First-principles data

AcO2SSc [P4mm] by r2SCAN meta-GGA => mean Sc Bader volume 9.7 Å3, mean Ac Bader volume 22.4 Å3, mean O Bader volume 15.7 Å3, mean S Bader volume 32.8 Å3
SrCaS2 [P4/nmm] by r2SCAN+rVV10 => mean Sr Bader volume 18.1 Å3, mean Ca Bader volume 13.8 Å3, mean S Bader volume 34.3 Å3
F3RbTl2 [Pmc21] by r2SCAN+rVV10 => mean Rb Bader volume 23.6 Å3, mean Tl Bader volume 27.5 Å3, mean F Bader volume 15.5 Å3
rock-salt cesium hydride [Fm-3m] by r2SCAN+rVV10 => mean Cs Bader volume 42.2 Å3, mean H Bader volume 19.7 Å3
CoEr8Ga3 [P63mc] by r2SCAN meta-GGA => mean Er Bader volume 19.5 Å3, mean Co Bader volume 29.4 Å3, mean Ga Bader volume 33.8 Å3
H8K2Mg3 [C2/m] by r2SCAN meta-GGA => mean K Bader volume 22.7 Å3, mean Mg Bader volume 6.0 Å3, mean H Bader volume 15.5 Å3
GaMnV6 [Amm2] by r2SCAN meta-GGA => mean V Bader volume 12.2 Å3, mean Mn Bader volume 15.2 Å3, mean Ga Bader volume 16.6 Å3
F6Hg2LiNa [R-3] by r2SCAN meta-GGA => mean Na Bader volume 7.3 Å3, mean Li Bader volume 2.8 Å3, mean Hg Bader volume 18.6 Å3, mean F Bader volume 13.3 Å3
CoNi2 [C2/m] by r2SCAN meta-GGA => mean Co Bader volume 10.4 Å3, mean Ni Bader volume 10.7 Å3
NiIr3 [C2/m] by r2SCAN meta-GGA => mean Ni Bader volume 9.8 Å3, mean Ir Bader volume 14.7 Å3
Ba2SrAu6 [P6/mmm] by r2SCAN meta-GGA => mean Ba Bader volume 25.7 Å3, mean Sr Bader volume 19.9 Å3, mean Au Bader volume 29.3 Å3
Al3Co2Mg [P4/mmm] by r2SCAN meta-GGA => mean Mg Bader volume 6.6 Å3, mean Co Bader volume 20.0 Å3, mean Al Bader volume 12.0 Å3
KEuVO4 [Cmcm] by r2SCAN meta-GGA => mean K Bader volume 18.3 Å3, mean Eu Bader volume 18.7 Å3, mean V Bader volume 7.8 Å3, mean O Bader volume 16.9 Å3
C11H14O3 [P1] by r2SCAN+rVV10 => mean C Bader volume 8.1 Å3, mean H Bader volume 6.5 Å3, mean O Bader volume 15.1 Å3
In8Mg5Zn [I-4] by r2SCAN meta-GGA => mean Mg Bader volume 8.6 Å3, mean Zn Bader volume 18.9 Å3, mean In Bader volume 34.2 Å3
C16H6S6 [C2/c] by r2SCAN+rVV10 => mean C Bader volume 10.5 Å3, mean H Bader volume 6.5 Å3, mean S Bader volume 23.2 Å3